Within TASK, a bismuth-on-calcium substitution (BiCa) in perovskite CaTiO$_3$ (Pnma, No. 62) (x_Bi = 25%) (remark: doubtful) is found to have a net magnetic moment of the simulation cell (spin only) of 0.280 Bohr magnetons and a maximum spin magnetic moment on a single atom of 0.073 Bohr magnetons.